| Compound | System | Theory | Remark | Formation energy E_f at the most favorable site for OH with two neighboring trapped electrons at charge -1 [eV] |
|---|---|---|---|---|
| H_i defect in amorphous In-Ga-Zn oxide, cation ratio In:Ga:Zn = 2:1:3 | 162-atom cell, configuration 6, Fermi energy at the conduction band edge, ½H2 reference | r2SCAN | a learned potential made the glass; not checked against measurements; the trap may ionise in a larger cell; includes a lasting rearrangement of the glass | 0.80 |